orthorhombic Co2P(210); RPBE; non-dissociative N2 adsorption energy with the RPBE functional -0.24 eV
Sc2Ni2In intermetallic in I4_1/amd, No. 141, (001) surface; RPBE; non-dissociative N2 adsorption energy with the RPBE functional -0.94 eV
Ca6Lu4CoNi15GaSi3(100) in P-1, No. 2; RPBE; non-dissociative N2 adsorption energy with the RPBE functional -1.42 eV
Eu3GaO (europium gallium oxide) in I4/mcm, No. 140, (100) surface; RPBE; non-dissociative N2 adsorption energy with the RPBE functional -0.37 eV